Computed values

NH$_{2}$NH on rhodium(111) with a Me-amd precoverage of 2.5 per nm², 1.57 nm² cell, Me-amd: N,N'-dimethylacetamidinate by rev-vdW-DF2 → sum of net atomic Bader charges over the adsorbate -0.17 e, change in surface work function after adsorption -0.22 eV, largest harmonic frequency of the adsorbed species 3318 1/cm
Al(CH3CH(CH2)CH3)3 adsorbed on Al/Ni-terminated NiAl(110) precovered with 6.1 Cl per nm², lateral cell area: 1.64 nm² by rev-vdW-DF2 (remark: the layer rearranges into a higher form than its reference, and a lower one may exist; an adsorbed state may be short-lived; it may split as it lands; the search may have missed a lower arrangement of the layer) → sum of net atomic Bader charges over the adsorbate 0.11 e, change in surface work function after adsorption -0.02 eV, largest harmonic frequency of the adsorbed species 3011 1/cm
SiN(CH$_{3}$)$_{2}$ adsorption on the Ru/Si-terminated CsCl-type RuSi(110) surface bearing 6.2 C per nm², lateral cell area: 0.97 nm² by rev-vdW-DF2 (remark: the surface itself rearranges; the layer rearranges into a higher form than its reference, and a lower one may exist; an adsorbed state may be short-lived; may include a further rebuilding of the surface) → sum of net atomic Bader charges over the adsorbate 0.56 e, change in surface work function after adsorption -0.86 eV, largest harmonic frequency of the adsorbed species 3014 1/cm
Ru(acac)2 adsorbed on Al-terminated RuAl(100) precovered with 13.6 O per nm², 1.61 nm² cell, acac: acetylacetonate by rev-vdW-DF2 (remark: the surface itself rearranges; the layer rearranges into a lower form than its reference; an adsorbed state may be short-lived; the layer has a lower arrangement that the search missed; the search may have missed a lower arrangement of the layer; may include a further rebuilding of the surface) → sum of net atomic Bader charges over the adsorbate -0.24 e, change in surface work function after adsorption -1.40 eV, largest harmonic frequency of the adsorbed species 3091 1/cm
H$_{2}$ adsorbed on a MnP-type RhSi(011) slab (axes b < a < c), Si-terminated and precovered with 15.2 H per nm², lateral cell area: 1.58 nm² by rev-vdW-DF2 → sum of net atomic Bader charges over the adsorbate -0.01 e, change in surface work function after adsorption -0.02 eV, largest harmonic frequency of the adsorbed species 4273 1/cm
SnCl4 adsorbed on bare monoclinic ZrO2(-111), coverage 0.75 per nm², intact by r²SCAN+rVV10 → adsorbate charge state from Bader charge analysis (net charge, electron gain negative) -0.16 e, ΔE$_{vac}$ on adsorption 0.41 eV
OH adsorbed on Mo(321) precovered with 3.6 N(CH3)2 per nm², 1.11 nm² cell by rev-vdW-DF2 → sum of net atomic Bader charges over the adsorbate -0.60 e, change in surface work function after adsorption 0.02 eV, largest harmonic frequency of the adsorbed species 3556 1/cm
atomic H adsorbed on Al/Co-terminated CoAl(110) precovered with 6.6 CO per nm², 0.91 nm² cell by rev-vdW-DF2 → sum of net atomic Bader charges over the adsorbate -0.44 e, change in surface work function after adsorption 0.01 eV, largest harmonic frequency of the adsorbed species 1633 1/cm